DFT results

Q: What does DFT (r2SCAN) give for Sc6ON5 (C2/m)?
A: The mean atomic volume is 11.3 A^3/atom.

Task: estimate the DFT (r2SCAN) result for YOsB2 (Pnma).
Answer: DOS(EF) 0.36 per eV per atom

Task: estimate the DFT (r2SCAN) result for Ti4C2BiS (P-6m2).
Answer: real dielectric function ε1(633 nm) -1.1 and imaginary part of the dielectric function at 633 nm 18

Q: What does hybrid DFT (HSE06) give for Rb3CaV2F9 (P-3m1)?
A: The calculated minimum vertical gap between the valence and conduction bands is 3.86 eV.